DFT results

We ran hybrid DFT (HSE06) on strontium cadmium oxide (SrCdO₂) [#62] (carriers: electrons) and found that its HSE06 electron effective mass along the lightest direction is 0.30 mₑ, its HSE06 conduction-band effective mass in the heavy-mass direction is 0.33 mₑ, its assured electron density-of-states effective mass (HSE06) is 0.31 mₑ, its HSE06 Fermi surface complexity factor for electrons is 1, its assured n-type complexity factor calculated with the HSE06 hybrid functional is 1 and its min[E_CB2(k) − E_CB1(k)] for k near the CBM (HSE06) is 1.49 eV.
When Ag2HfTe3 [C2/m] (carriers: electrons) is calculated with hybrid DFT (HSE06), the HSE06 electron effective mass along the lightest direction is 0.45 mₑ, the HSE06 conduction-band effective mass in the heavy-mass direction is 4.64 mₑ, the assured electron density-of-states effective mass (HSE06) is 1.83 mₑ, the HSE06 Fermi surface complexity factor for electrons is 2.7, the assured n-type complexity factor calculated with the HSE06 hybrid functional is 2.7 and the min[E_CB2(k) − E_CB1(k)] for k near the CBM (HSE06) is 0.28 eV.
When beta-InSe (carriers: electrons) is calculated with hybrid DFT (HSE06), the HSE06 electron effective mass along the lightest direction is 0.11 mₑ, the HSE06 conduction-band effective mass in the heavy-mass direction is 0.15 mₑ, the assured electron density-of-states effective mass (HSE06) is 0.13 mₑ, the HSE06 Fermi surface complexity factor for electrons is 1, the assured n-type complexity factor calculated with the HSE06 hybrid functional is 1 and the min[E_CB2(k) − E_CB1(k)] for k near the CBM (HSE06) is 1.08 eV.
We ran hybrid DFT (HSE06) on thallium yttrium oxide (TlY₃O₆) [#206] (carriers: electrons) and found that its HSE06 electron effective mass along the lightest direction is 0.37 mₑ, its HSE06 conduction-band effective mass in the heavy-mass direction is 0.37 mₑ, its assured electron density-of-states effective mass (HSE06) is 0.36 mₑ, its HSE06 Fermi surface complexity factor for electrons is 1, its assured n-type complexity factor calculated with the HSE06 hybrid functional is 1 and its min[E_CB2(k) − E_CB1(k)] for k near the CBM (HSE06) is 2.08 eV.
When Lu6In5SbO18 [Cm] (carriers: both) is calculated with hybrid DFT (HSE06), the HSE06 electron effective mass along the lightest direction is 0.62 mₑ, the HSE06 conduction-band effective mass in the heavy-mass direction is 5.30 mₑ, the assured electron density-of-states effective mass (HSE06) is 1.04 mₑ, the HSE06 Fermi surface complexity factor for electrons is 1.3, the assured n-type complexity factor calculated with the HSE06 hybrid functional is 1.3 and the min[E_CB2(k) − E_CB1(k)] for k near the CBM (HSE06) is 1.2 eV.
When barium magnesium uranium oxide (Ba₂MgUO₆) [#225] is calculated with hybrid DFT (HSE06) (remark: or more), the HSE06 electron effective mass along the lightest direction is 50 mₑ and the HSE06 conduction-band effective mass in the heavy-mass direction is 50 mₑ.
When Ga₂GeTe [#122] (carriers: electrons) is calculated with hybrid DFT (HSE06), the HSE06 electron effective mass along the lightest direction is 0.06 mₑ, the HSE06 conduction-band effective mass in the heavy-mass direction is 0.06 mₑ, the assured electron density-of-states effective mass (HSE06) is 0.06 mₑ, the HSE06 Fermi surface complexity factor for electrons is 0.9, the assured n-type complexity factor calculated with the HSE06 hybrid functional is 0.9 and the min[E_CB2(k) − E_CB1(k)] for k near the CBM (HSE06) is 0.47 eV.
We ran hybrid DFT (HSE06) on MgIn2N2 [R-3m] (carriers: electrons) and found that its HSE06 electron effective mass along the lightest direction is 0.08 mₑ, its HSE06 conduction-band effective mass in the heavy-mass direction is 0.16 mₑ, its assured electron density-of-states effective mass (HSE06) is 0.12 mₑ, its HSE06 Fermi surface complexity factor for electrons is 1, its assured n-type complexity factor calculated with the HSE06 hybrid functional is 1 and its smallest vertical energy difference, up to 5 eV, between the electron band and the next band near the conduction band edge in HSE06 is 3.34 eV.
When In2Se2S [I41md] (carriers: electrons) is calculated with hybrid DFT (HSE06), the HSE06 electron effective mass along the lightest direction is 0.25 mₑ, the HSE06 conduction-band effective mass in the heavy-mass direction is 0.25 mₑ, the assured electron density-of-states effective mass (HSE06) is 0.25 mₑ, the HSE06 Fermi surface complexity factor for electrons is 1, the assured n-type complexity factor calculated with the HSE06 hybrid functional is 1 and the min[E_CB2(k) − E_CB1(k)] for k near the CBM (HSE06) is 0.92 eV.